First-principles data

MACE-MPA-0+D3(BJ) (machine-learned potential) predicts that Ca2ZrSnO6 in R3m has a mean atomic volume of 14.0 Å³ per atom. DFT (PBEsol) predicts that ordered Cd0.5Zn0.5S0.5Se0.5 in Pmc2_1 (ε_[010] = +1.2%, uniaxial) has an a of 3.974 angstrom, a cell parameter along the b axis of 7.128 angstrom, a lattice parameter c of 6.647 angstrom, a volumetric mass density of 5.095 g/cm3, a mean nearest-neighbor separation of 2.422 angstrom and a d_min(Cd–first shell) of 2.530 angstrom. PET-MAD-S 1.6 (machine-learned potential) gives In3Al2GaP3As3 in Cm a mean atomic volume of 24.3 Å³ per atom. LDA (VWN) gives Ag5CuSn6 in P-3m1 (-1.5% biaxial strain in the (0001) plane, other dimensions held) an average DOS within approximately ±0.4 eV of the Fermi level of 0.327 states/eV per atom.